First-principles data

| crystal | symmetry | theory | remark | E_f [eV/atom] | observed |
|---|---|---|---|---|---|
| LaYNb2O8 | C2 | WC | doubtful: it includes the strain energy of another functional's geometry | -3.38 | - |
| TiWO5 | I4mm | DFT-PBE | - | -2.42 | - |
| WCoNi2Si8 | P4mm | PET-OMat-S (machine-learned potential) | - | -0.26 | - |
| ZrSnO4 | C2 | DFT-PBE | - | -2.17 | - |
| defect chalcopyrite zinc gallium selenide | - | PW91 | - | -0.68 | - |
| RuPtGeSi | P21 | DFT-PBE | - | -0.39 | - |
| ZrTaC | P3m1 | SevenNet-l3i5 (machine-learned potential) | - | -0.61 | - |
| ZrMoN2 | P-3m1 | DFT (r2SCAN) | - | -0.98 | - |
| ScCu2 | I41/amd | DFT (LDA) | doubtful: it includes the strain energy of another functional's geometry | -0.12 | - |
| B2NP | Pmm2 | r²SCAN+D3(BJ) | doubtful: it includes the strain energy of another functional's geometry | -0.33 | - |
| PdFe | P-6m2 | BLYP | - | 0.02 | - |
| Cs2PbO3 | Cmcm | DFT-PBE | - | -1.30 | - |
| BiAs3Se2Te4 | R3m | DFT (LDA) | doubtful: it includes the strain energy of another functional's geometry | -0.10 | - |
| WO2S | P4/mmm | DFT-PBE | - | -1.41 | - |
| MnPdCoNi5 | Pmm2 | DFT-PBEsol | - | 0.01 | - |
| Zr8Mo4CN3 | P-3m1 | DFT-PBE | doubtful: it includes the strain energy of another functional's geometry | -0.55 | - |
| GaAl2BN4 | Pmm2 | DFT (LDA) | - | -1.27 | - |
| CdI2-type iron(II) bromide | P-3m1 | vdW-DF | - | -0.81 | formation enthalpy -249.8 kJ/mol (298 K) |
| SrPbS2 | R-3m | SevenNet-0 (machine-learned potential) | - | -1.34 | - |
| Ni2SeS | P-6m2 | PET-OMat-S (machine-learned potential) | - | -0.24 | - |
| Cs2CuScI6 | Fm-3m | DFT-PBE | - | -1.23 | - |
| CaCO3 | Ama2 | DFT (LDA) | doubtful: it includes the strain energy of another functional's geometry | -2.47 | CaCO3 (R-3c): formation enthalpy -1207.6 kJ/mol (298 K) |
| CaSrTa2O6 | P4/mmm | DFT (r2SCAN) | - | -3.06 | - |
| Li2CrSiO5 | Pmn21 | PBE+U | - | -2.57 | - |
| InGaPBi | R3m | PET-OMat-S (machine-learned potential) | - | -0.09 | - |
| InBSb2 | R3m | DFT (r2SCAN) | - | 0.36 | - |
| CsAsCl4 | Cmmm | PET-OMAD-S (machine-learned potential) | - | -1.08 | - |
| LiNa3O2 | R-3m | DFT-PBEsol | - | -1.14 | - |
| Fe3ReO6 | P21/c | PBE+U | - | -1.67 | - |
| In3GaSbAs3 | R3m | DFT-PBE | - | -0.23 | - |
| BSbO4 | I-4 | rSCAN | - | -1.80 | - |
| AlLuO3 | P3m1 | MS2 | doubtful: it includes the strain energy of another functional's geometry | -3.30 | - |